DFT results

cubic Ti₃Ru [Fm-3m, no. 225] by MN15-L (remark: doubtful) -> magnetization M 0.93 μB/atom